Computed values

HSE06 predicts that the (001) surface of MnSe2O5 (C2/c) (7.6 Å film) has a mean distance to the nearest neighbour of 1.733 Å, a distance between the film's outermost nuclei of 6.758 Å and a shortest distance between two atoms of 1.644 Å. r2SCAN predicts that Zr2Ta3Si4 (010) (#14) (film thickness 13.6 Å) has a mean distance to the nearest neighbour of 2.569 Å, a distance between the film's outermost nuclei of 12.46 Å and a shortest distance between two atoms of 2.412 Å. r2SCAN gives Ag6Al (001) (#12) (film thickness 18.8 Å) a mean distance to the nearest neighbour of 2.792 Å, a distance between the film's outermost nuclei of 17.76 Å and a shortest distance between two atoms of 2.682 Å. r2SCAN predicts that Mg2TiAu3 (110) (#123) (film thickness 4.5 Å) has a mean distance to the nearest neighbour of 2.737 Å, a distance between the film's outermost nuclei of 2.646 Å and a shortest distance between two atoms of 2.695 Å. PBEsol predicts that a (10-10) slab of AuBi (around 12 angstroms thick, outermost bismuth swapped out for antimony) has a mean distance to the nearest neighbour of 2.821 Å, a height between the outermost atoms of 9.882 Å and a distance from a replaced site to the nearest atom of the rest of the film of 2.842 Å. HSE06+D3 gives a sheet of InClBr2 (C2) (3 layers) a mean distance to the nearest neighbour of 2.612 Å, a height between the outermost atoms of 16.11 Å and a mean spacing of the layers of 6.471 Å. r2SCAN gives BiAlO3 (100) (#62) (film thickness 8.1 Å) a mean distance to the nearest neighbour of 1.941 Å, a distance between the film's outermost nuclei of 7.432 Å and a shortest distance between two atoms of 1.807 Å. r2SCAN predicts that BaNiGa2 (10-10) (#166) (film thickness 3.6 Å) has a mean distance to the nearest neighbour of 2.567 Å, a distance between the film's outermost nuclei of 4.812 Å and a shortest distance between two atoms of 2.215 Å. r2SCAN gives In3PSb2 (010) (#8) (film thickness 6.7 Å) a mean distance to the nearest neighbour of 2.663 Å, a distance between the film's outermost nuclei of 5.304 Å and a shortest distance between two atoms of 2.537 Å. r2SCAN predicts that ScNiP (010) (#62) (film thickness 3.7 Å) has a mean distance to the nearest neighbour of 2.326 Å, a distance between the film's outermost nuclei of 1.880 Å and a shortest distance between two atoms of 2.225 Å. HSE06 gives alpha-OsP4 (010) (#14) (film thickness 14.0 Å) a mean distance to the nearest neighbour of 2.204 Å, a distance between the film's outermost nuclei of 13.39 Å and a shortest distance between two atoms of 2.137 Å. HSE06 gives the (11-20) surface of Sr2AsI (R-3m) (18.2 Å film) a mean distance to the nearest neighbour of 3.141 Å, a distance between the film's outermost nuclei of 16.11 Å and a shortest distance between two atoms of 2.952 Å. HSE06 predicts that the (11-20) surface of Ca4N2ClI (R-3m) (5.5 Å film) has a mean distance to the nearest neighbour of 2.482 Å, a distance between the film's outermost nuclei of 5.002 Å and a shortest distance between two atoms of 2.174 Å. PBEsol gives a (001) slab of La8PdSn2 (~13 Å thick, indexed on the ordered crystal's axes, outermost La replaced by Lu) a mean distance to the nearest neighbour of 3.041 Å, a height between the outermost atoms of 11.47 Å and a distance from a replaced site to the nearest atom of the rest of the film of 2.622 Å. PBEsol predicts that a (100) slab of Mn2Pt5Zn (parent-cubic {110} orientation, thickness of about 8 Å, with replacement of the outermost manganese by vanadium) has a mean distance to the nearest neighbour of 2.543 Å, a height between the outermost atoms of 7.229 Å and a distance from a replaced site to the nearest atom of the rest of the film of 2.453 Å. r2SCAN gives RuRhCoAl (11-20) (#156) (film thickness 5.4 Å) a mean distance to the nearest neighbour of 2.447 Å, a distance between the film's outermost nuclei of 4.293 Å and a shortest distance between two atoms of 2.375 Å. PBEsol predicts that Sc4FeAl3 (110) (#123) (film thickness 9.1 Å) has a mean distance to the nearest neighbour of 2.777 Å, a distance between the film's outermost nuclei of 7.168 Å and a shortest distance between two atoms of 2.513 Å. PBEsol gives VPd (110) (#62) (film thickness 7.9 Å) a mean distance to the nearest neighbour of 2.421 Å, a distance between the film's outermost nuclei of 6.940 Å and a shortest distance between two atoms of 2.136 Å. r2SCAN gives Mg5Pt6In (001) (#71) (film thickness 6.3 Å) a mean distance to the nearest neighbour of 2.692 Å, a distance between the film's outermost nuclei of 4.604 Å and a shortest distance between two atoms of 2.610 Å. r2SCAN gives La8Al2Ge (010) (#12) (film thickness 7.8 Å) a mean distance to the nearest neighbour of 3.133 Å, a distance between the film's outermost nuclei of 5.611 Å and a shortest distance between two atoms of 3.003 Å. r2SCAN predicts that NbPtAu (001) (#63) (film thickness 11.6 Å) has a mean distance to the nearest neighbour of 2.775 Å, a distance between the film's outermost nuclei of 9.898 Å and a shortest distance between two atoms of 2.731 Å. r2SCAN gives Ti5Ru6Sb (001) (#71) (film thickness 6.5 Å) a mean distance to the nearest neighbour of 2.612 Å, a distance between the film's outermost nuclei of 4.442 Å and a shortest distance between two atoms of 2.561 Å. HSE06 gives Fr2Se3 (110) (#36) (film thickness 6.5 Å) a mean distance to the nearest neighbour of 2.846 Å, a distance between the film's outermost nuclei of 5.435 Å and a shortest distance between two atoms of 2.358 Å. HSE06+D3 gives a sheet of BiSb3S3Te3 (Pm) (1 layer) a mean distance to the nearest neighbour of 2.666 Å, a height between the outermost atoms of 7.811 Å, a lattice constant a of 4.082 Å and a lattice constant b of 7.220 Å. r2SCAN gives the (010) surface of Hf2NbWC4 (C2/m) (4.7 Å film) a mean distance to the nearest neighbour of 2.153 Å, a distance between the film's outermost nuclei of 3.283 Å and a shortest distance between two atoms of 2.061 Å. r2SCAN+rVV10 gives a freestanding sheet of Cr3CoTe8 (#12) (N = 2 layers) a mean distance to the nearest neighbour of 2.619 Å, a height between the outermost atoms of 9.295 Å and a mean spacing of the layers of 6.032 Å. r2SCAN gives NbW6Mo5 (001) (#71) (film thickness 6.7 Å) a mean distance to the nearest neighbour of 2.687 Å, a distance between the film's outermost nuclei of 4.398 Å and a shortest distance between two atoms of 2.671 Å. r2SCAN gives YZrN2 (110) (#123) (film thickness 9.4 Å) a mean distance to the nearest neighbour of 2.271 Å, a distance between the film's outermost nuclei of 7.158 Å and a shortest distance between two atoms of 2.090 Å. r2SCAN gives LaZn2In (001) (#51) (film thickness 15.3 Å) a mean distance to the nearest neighbour of 2.800 Å, a distance between the film's outermost nuclei of 12.97 Å and a shortest distance between two atoms of 2.627 Å. HSE06 gives the (11-20) surface of SrBiO3 (R-3) (9.1 Å film) a mean distance to the nearest neighbour of 2.145 Å, a distance between the film's outermost nuclei of 7.863 Å and a shortest distance between two atoms of 2.004 Å. r2SCAN gives Y2Pt3Cu (10-10) (#194) (film thickness 9.4 Å) a mean distance to the nearest neighbour of 2.716 Å, a distance between the film's outermost nuclei of 8.017 Å and a shortest distance between two atoms of 2.576 Å. r2SCAN predicts that the (100) surface of Pt4In (I4/m) (6.3 Å film) has a mean distance to the nearest neighbour of 2.669 Å, a distance between the film's outermost nuclei of 5.046 Å and a shortest distance between two atoms of 2.652 Å.